Simulation summary

When the (0001) IrSiTe3 surface (P-31m, No. 162) is calculated with r²SCAN+rVV10, the IP is 5.14 eV.
When the (110) Mo3Ni20B6 surface (Imm2, No. 44) (without spin polarization) is calculated with r2SCAN meta-GGA, the work function Φ is 5.05 eV.
We ran r²SCAN+rVV10 on NaLa3Te4 (P63/mmc) and found that its K_0 is 41 GPa.
We ran r²SCAN+rVV10 on MgSnN2 (P3m1) and found that its modulus of rigidity is 55 GPa and its Young's modulus is 149 GPa.
When LiY2CuSe4 (P2/m) is calculated with r2SCAN meta-GGA, the theoretical E_gap is 1.38 eV.
When the (01-1) Y11AgNb3ReO28 surface (P1, No. 1) is calculated with r2SCAN meta-GGA, the surface energy per unit area is 0.83 J/m².
When Sr3Ir2O7 (C2/c, No. 15) is calculated with r2SCAN meta-GGA, the volume is 13.2 A^3/atom.
We ran the study of a defect in HSE06 (with r²SCAN's lattice and size correction) on the Mo_V defect in cubic ZrV2O7 (Pa-3, No. 205) and found that its HSE06-calculated depth ΔE of the deepest defect level from the closer of E_c and E_v is 0.48 eV and its E_C − E_D of the dopant (HSE06) is 0.48 eV.
When ordered Hg0.25Zn0.75S (I-42m, No. 121) is calculated with r²SCAN+rVV10, the mass per unit volume is 5.26 g/cm³, the energy relative to competing phases is 19 meV atom⁻¹ and the atomisation energy per atom is 3.02 eV per atom.
When ZnTaReON3 (P-4m2, No. 115) is calculated with r2SCAN meta-GGA, the theoretical minimum direct band gap is 0.40 eV.
When AlZr3Ti5WO20 (P-1) is calculated with r²SCANh, the theoretical E_gap is 1.82 eV.
We ran r2SCAN meta-GGA on AcSi (Cmcm, No. 63) and found that its formation energy from the elements is -0.65 eV per atom.